First-principles data

[HSE06 on r2SCAN+rVV10 geometries] perovskite cell of 8 SrHfO3 units with co-substitution of 1 Hf by Zn and 2 Sr by La, lowest arrangement found, stress-free, space group P1 (remark: not checked against measurements): computed band gap = 5.1 eV